compound, space group, functional, remark, magnetization M [μB per atom]
cubic AlP, Pm-3n, HSE06, -, 0.0
V5N6, P63/mcm, r2SCAN, the magnetic order is undecided, 0.1
V4Si2C, Pbam, r2SCAN, -, 0.0
Cu2TiO3, Pccm, r2SCAN+U, -, 0.0
Ir3PdSi2, P-4m2, r2SCAN, -, 0.0
orthorhombic KVO3, Pbcm, r2SCAN+U+rVV10, -, 0.0
Ni8GaAl, R-3m, r2SCAN, -, 0.3
orthorhombic ThNH, Pnma, r2SCAN, -, 0.0
trigonal Co2OsAl3, P-3m1, r2SCAN, the magnetic order is undecided, 0.0
ramsdellite TiO2, Pnma, r2SCAN+U, -, 0.0
tetragonal Ag3ScIn2Te6, I-42d, r2SCAN+rVV10, -, 0.0
hexagonal AgAlO2, P63/mmc, HSE06, -, 0.0
cubic MgAuIn, F-43m, PBEsol, -, 0.0
RhSn, P213, r2SCAN, -, 0.0
orthorhombic GeSi2O6, Pnma, r2SCAN+rVV10, -, 0.0
TlAgZn7Be7S16, P1, r2SCANh, -, 0.0
tetragonal Na18Ca2Mg20RhBi19, P4, r2SCAN+rVV10, the magnetic order is undecided, 0.0
tetragonal ordered Sr0.5Ca0.5WO4, I-4, r2SCAN, -, 0.0
orthorhombic KB3CN2, Amm2, r2SCAN, -, 0.0
rhombohedral HfSnN2, R3m, r2SCAN+rVV10, -, 0.0
trigonal Cd(OH)Br, P-3m1, r2SCAN, -, 0.0
orthorhombic Mn3Ir5, Cmmm, r2SCAN, -, 0.3
triclinic SrPbIn2Ge8N14, P1, r2SCAN, -, 0.0
Ga2GeO5, C2/c, r2SCAN, -, 0.0
rhombohedral NaLaSe2, R-3m, r2SCAN+rVV10, -, 0.0
GaAl2Se3, P-31m, r2SCAN+rVV10, -, 0.0
HfSi, I41/amd, r2SCAN, -, 0.0
rhombohedral Y4Ir3TaO14, R-3m, r2SCAN, -, 0.0
tetragonal ordered Hf0.5Ti0.5Ga2, I-4m2, r2SCAN, -, 0.0
orthorhombic NaRhSi, Pnma, r2SCAN, -, 0.0
HgBe2Se3, C2221, r2SCAN+rVV10, -, 0.0
CuGaTeSe, Cc, r2SCAN+rVV10, -, 0.0